DFT results

Within PBEsol, MnC4 (space group Pnnm) (on the lattice of MnB4) is found to have a frequency of the lowest Γ-point optical mode (negative values denote imaginary frequencies) of -404.2 cm⁻¹.

Within HSE06, LiAuH2 (space group R-3m) is found to have a frequency of the lowest Γ-point optical mode (negative values denote imaginary frequencies) of 217.7 cm⁻¹.

Bi₄O₇ (space group P1̄) ((100) in-plane biaxial strain of -1.5%) was studied in PBEsol, where its frequency of the lowest Γ-point optical mode (negative values denote imaginary frequencies) equals 48.82 cm⁻¹.

ZnAl₂GeN₄ (space group Pm) was studied in HSE06, where its frequency of the lowest Γ-point optical mode (negative values denote imaginary frequencies) equals 145.7 cm⁻¹.

Within r2SCAN+D3(BJ), VTi₂Se₆ (space group R3̄) (in the unit cell of SnTi₂Se₆) is found to have a frequency of the lowest Γ-point optical mode (negative values denote imaginary frequencies) of 82.63 cm⁻¹.

Cr₅Al (space group P4/mmm) was studied in PET-OMat-S (machine-learned potential), where its frequency of the lowest Γ-point optical mode (negative values denote imaginary frequencies) equals 139.7 cm⁻¹.

HfIr (space group P4/mmm) was studied in r2SCAN, where its frequency of the lowest Γ-point optical mode (negative values denote imaginary frequencies) equals 125.5 cm⁻¹.

Tl2TeCl2Br4 (space group I4/m) was studied in PET-OMat-S (machine-learned potential), where its frequency of the lowest Γ-point optical mode (negative values denote imaginary frequencies) equals -27.08 cm⁻¹.